Calculated properties

A (112̄0)-oriented surface of Mg₃N₂ (trimagnesium dinitride) in R3̄c, rhombohedral (8.1 Å thick layer) was studied in DFT (LDA), where its electron affinity equals 2.18 eV.